First-principles data

Task: estimate the DFT-HSE06 result for N_{i} in monoclinic hafnium(IV) oxide (charge +2, spin 1/2, about C1 symmetry, nucleus: Hf with 7 O at 2.03 to 2.26 Å and 1 N at 2.93 Å, 2.93 Å from the atom with the most spin) (remark: the isotropic part lacks core polarization).
Answer: hafnium-177 hyperfine interaction tensor eigenvalue closest to zero 19.1 MHz, principal component of A(¹⁷⁷Hf) with the second-largest magnitude 19.4 MHz and largest-magnitude principal value of the ¹⁷⁷Hf hyperfine tensor 24.1 MHz